Calculated properties

We ran r2SCAN ΔSCF on La on Hf's site next to Ta on Hf's site in HfZrO4 (Pc) (polar orthorhombic phase, Hf and Zr in alternate (001) planes, charge -2, atom: Ta with 7 O at 1.99 to 2.46 Å, part of the defect) (remark: such values missed their lab check, which had only other elements; the ground state's spin is unsure; the frozen core may make Ta's shifts 10 to 20% too large) and found that its core-level Ta 4f binding-energy shift (relative to Ta on Hf's site at charge +1) is -2.36 eV, its initial-state part of the Ta 4f shift (relative to Ta on Hf's site at charge +1) is -1.70 eV and its final-state (screening) part of the Ta 4f shift (relative to Ta on Hf's site at charge +1) is -0.66 eV.

We ran PBEsol ΔSCF on r2SCAN geometries on a Ta atom (bonded to 5 C at 2.14 to 2.33 Å; 2.2 Å from the defect's centre; in the electrode's outer plane) at an O vacancy (2.1 Å into the monoclinic HfO2(001) from the electrode's outer plane) in a stack of monoclinic HfO2(001) between TaC(001) electrodes (remark: atoms' shifts narrowly missed their lab check; one small model of the interface; the stack has a lower, rebuilt form; atoms move off their sites) and found that its core-level Ta 4f binding-energy shift (relative to the same atom without the defect) is -0.07 eV, its initial-state part of the Ta 4f shift (relative to the same atom without the defect) is -0.12 eV and its final-state (screening) part of the Ta 4f shift (relative to the same atom without the defect) is 0.05 eV.

When a tantalum–silicon defect pair (Ta_Hf–Si_Hf) in monoclinic HfO₂ (P2₁/c, no. 14) (charge +1, atom: Ta with 7 O at 1.96 to 2.24 Å, part of the defect) is calculated with PBEsol ΔSCF on r2SCAN geometries (remark: such values missed their lab check, which had only other elements; the frozen core may make Ta's shifts 10 to 20% too large), the core-level Ta 4f binding-energy shift (relative to Ta on Hf's site at charge +1) is -0.35 eV.

When N on S's site next to Ta on W's site in 2H-WS2 (P63/mmc) (2H polytype, at the measured lattice, charge 0, atom: Ta with 1 N at 2.03 Å and 5 S at 2.45 to 2.48 Å, part of the defect) is calculated with HSE06 ΔSCF on r2SCAN geometries (remark: such values missed their lab check, which had only other elements; the frozen core may make Ta's shifts 10 to 20% too large), the core-level Ta 4f binding-energy shift (relative to Ta on W's site at charge -1) is 0.50 eV.